When the Si_Ge–V_O complex in rutile GeO2 is calculated with PBE0, the ε(0/+2) − Ev is 3.09 eV.
We ran r2SCAN with HSE06 band edges on a H_i center in β-Mo2O8RbSm (remark: 4f levels left out) and found that its ε(0/+1) − Ev is 3.85 eV, its Ec − ε(0/+1) is 1.25 eV, its ε(-1/0) − Ev is 4.56 eV and its Ec − ε(-1/0) is 0.55 eV.
We ran r2SCAN+rVV10 with HSE06 band edges on a F_Te center in ordered Mg0.125Cd0.875Te (space group F-43m) (16e Wyckoff site, (x, y, z) = (0.12, 0.12, 0.12)) and found that its ε(-1/+1) − Ev is 1.24 eV and its Ec − ε(-1/+1) is 0.52 eV.
We ran r2SCAN with HSE06 band edges on a Si_P center in CuMgP (space group Pnma) and found that its ε(-1/0) − Ev is 0.01 eV and its Ec − ε(-1/0) is 0.48 eV.